formula & case & method & remark & H Bader charge [e] \\
\hline
hydrogen–vacancy complex (one H in V_O) in low-density amorphous InGaZnO$_4$ with ρ = 5.53 g/cm³ & charge 0, with H bonded to Ga at 1.60 Å, Zn at 1.87 Å, In at 2.44 Å, and 2.63 Å from the nearest O & DFT-r2SCAN & a learned potential made the glass & -0.46 \\